crystal & space group & case & functional & remark & result & expt. \\
\hline
zinc-blende tin antimonide & - & - & r²SCAN+rVV10 & - & density 5.10 g/cm³; energy above competing phases 283 meV/atom; cohesive energy 2.86 eV/atom; states at Fermi level 1.19 per eV per atom & SnSb (B1, Fm-3m): density 6.94 g/cm³ \\
C14 Laves phase KAu$_2$ & P6$_3$/mmc & - & linear response in PBEsol & - & electron-phonon coupling λ 0.31 & - \\
PdAg3 & Pm-3m & - & DFT (PBEsol) & - & logarithmic mean energy of the phonons that couple 12.9 meV; product of λ and the phonons' mean square energy 25 meV² & - \\
calcium bromide chloride & Pca2$_1$ & - & r²SCAN+rVV10 & - & energy of formation -2.55 eV/atom & - \\
Tl$_2$HgGeTe$_4$ & I$\bar{4}$2m & - & derived from perturbation theory for the dielectric response (r²SCAN) & - & mean Born charge of Tl 2.50 e; largest principal refractive index 3.89 & - \\
nitrosonium hexafluorophosphate & R3 & - & the Bethe-Salpeter equation for an X-ray absorption spectrum (on r²SCAN's bands) & - & cross-section at the first peak of the N K edge by the Bethe-Salpeter equation 17.385 Mb & - \\
Cs$_2$NiVI$_6$ & Fm$\bar{3}$m & - & r²SCAN+U & - & volume 37.8 Å³/atom & - \\
SrPd$_2$Si$_2$ & I4/mmm & - & r2SCAN meta-GGA & - & width of the hyperbolic range of photon energy 0.00 eV; chroma C* 20; lightness L* 80; redness a* 2; yellowness b* 20; least plasma energy over polarisations 5.29 eV & - \\
α-germanium monosulfide & - & - & r2SCAN meta-GGA & - & density 3.93 g/cm³; cohesive energy 3.67 eV/atom & density 4.24 g/cm³ (orthorhombic), cohesive energy 715 kJ/mol, or 3.71 eV per atom (heats of formation) \\
Cs$_2$Mo$_3$O$_9$(TeO$_3$) & P6$_3$ & - & r2SCAN meta-GGA & without LO-TO splitting & top optical phonon 944 cm-1 & - \\
BaZnAl$_2$Si & I4mm & - & r2SCAN meta-GGA & - & phonon-limited resistivity at 300 K along the best direction in r2SCAN 27.52 μΩ cm; ratio of the highest to the lowest resistivity by direction in r2SCAN 3.65; phonon-limited resistivity at 77 K by Ziman's formula in r2SCAN 5.05 μΩ cm; rise of the phonon-limited resistivity with temperature at 300 K in r2SCAN 0.374 % per K; Drude lifetime of the electrons at 300 K in r2SCAN 10.7 fs; plasma energy in r2SCAN 3.55 eV & - \\
KSbO3 & R-3 & temperature: 300 & Boltzmann equation in PET-MAD, on a structure that the potential relaxed and DFT didn't & - & share of the lattice thermal conductivity that is tunnelling between modes at 300 K by the Boltzmann equation in a learned potential 3 %; share of the heat-carrying phonons' scattering that is by four-phonon collisions at 300 K by the Boltzmann equation in a learned potential 5 %; free path beyond which half of the heat is carried at 300 K by the Boltzmann equation in a learned potential 36.4 nm & - \\